* diamond cubic Si in Fd-3m, oxygen–zinc complex (O_i–Zn_Si), spin-polarized, total moment 0 μB at charge state 0 and 1 μB at charge state -1, not the lowest-energy structure but a metastable one at charge state 0: HSE06 (remark: such values missed their lab check) lattice relaxation energy in charge state 0, starting from the relaxed structure of charge state -1 0.32 eV, Huang–Rhys factor in charge state 0, starting from the geometry of charge state -1 25, accepting-mode phonon energy ħΩ for charge state 0, along the 0/-1 configuration coordinate 13 meV, lattice relaxation energy in charge state -1, starting from the relaxed structure of charge state 0 0.36 eV, Huang–Rhys factor in charge state -1, starting from the geometry of charge state 0 23, accepting-mode phonon energy ħΩ for charge state -1, along the 0/-1 configuration coordinate 15 meV